| compound | symmetry | functional | remark | result |
|---|---|---|---|---|
| Ge2La2Lu2O | I4/mmm | DFT (r2SCAN) | without LO-TO splitting | highest zone-center phonon frequency 414 cm-1 |
| AuBi2CuO2S2 | P-4m2 | N12-SX | - | calculated smallest direct gap 1.424 eV; median energy of the optical transitions 5.011 eV |
| BaO6SbV | P312 | DFT (r2SCAN) | - | mean electron effective mass 1.08 m_e |
| B4Rh2Ta | Immm | HSE12 | - | density of states within about 0.2 eV of the Fermi level 0.156 states/eV per atom |